1. Mo(110), with half a layer of O in threefold hollows (2×1), surface Mo atom (bonded to 10 Mo, and to Cl and Ti of the adsorbate; 1.1 Å below the adsorbate-free surface's top heavy atom) beside reacted TiCl4 (split into Cl2Ti (on Mo and O) and 2 × Cl (on Mo)), coverage 0.89 per nm²: RPBE ΔSCF on r²SCAN+rVV10 geometries (remark: its lab check passed, but had no case like this; other products may be lower) core-level Mo 3d5/2 binding energy (from the Fermi level, calibrated to one measured line) 227.79 eV, core-level Mo 3d5/2 binding-energy shift (relative to the substrate's own line) -0.10 eV
2. bare W(110) slab, Mo atom (in Cl2Mo; bonded to 2 Cl, and to 4 W of the surface) of reacted MoOCl4 (split into Cl2Mo (on W), O (on W) and 2 × Cl (on W)), adsorbed at a surface density of 0.88 × 10¹⁴ per cm²: PBEsol ΔSCF on r²SCAN+rVV10 geometries (remark: its lab check passed, but had no case like this; its calibration, in a metal, may not carry over; other products may be lower; less sure for a transition metal in a compound) core-level Mo 3d5/2 binding energy (from the Fermi level, calibrated to one measured line) 227.45 eV
3. Mo(110)/a-Al₂O₃/Mo(110) MIM structure with 6.2 added oxygen atoms per nm², Mo atom (bonded to 1 O at 2.14 Å, 8 Mo at 2.64 to 3.17 Å and 1 Nb at 3.13 Å; bonded to the added Nb; in the electrode's outer plane) at Nb on Al's site (2.1 Å into the amorphous Al2O3 from the electrode's outer plane) in a stack: r²SCAN ΔSCF (remark: atoms' shifts narrowly missed their lab check; one small model of the interface; the stack has a lower, rebuilt form) core-level Mo 3d5/2 binding energy (from the Fermi level, calibrated to one measured line) 228.08 eV, core-level Mo 3d binding-energy shift (relative to the mean line inside the electrode without the defect) 0.01 eV
4. amorphous SiO2 with 4.1 OH per nm², Mo atom (in C12H31MoN4; bonded to 4 N, and to O of the surface) of reacted Mo(NtBu)2(NMe2)2 (turned into C12H31MoN4 (with H from the slab, on O)), coverage 0.34 per nm²: r²SCAN ΔSCF on r²SCAN+rVV10 geometries (remark: its lab check passed, but had no case like this; one small patch, and a learned potential made the glass; the surface is metastable, as it has a lower form; its calibration, in a metal, may not carry over; other products may be lower; less sure for a transition metal in a compound) core-level Mo 3d5/2 binding energy (from the vacuum level of the adsorbate-free surface, calibrated to one measured line) 235.78 eV